DFT results

At the r2SCAN molecular dynamics level, the recoil ejection of Mo from the surface of initially adsorbate-free Mo(100) slab with N added at an areal density of 7.6 nm⁻² (kick along the outward normal to Mo, 9 Mo-Mo and 4 Mo-N bonds to the surface, 0.35 Å below the highest atom, 0.79 nm² cell at 0 K, one trajectory at 7.991 eV recoil) shows an outward normal displacement of Mo at t = 14.45 fs of 0.56 Å, an outward normal displacement of Mo at t = 26.89 fs of 1.01 Å, an outward normal displacement of Mo at t = 43.38 fs of 1.53 Å, an outward normal displacement of Mo at t = 63.03 fs of 2.03 Å, an outward normal displacement of Mo at t = 88.29 fs of 2.52 Å and an outward normal displacement of Mo at t = 119.17 fs of 3.02 Å.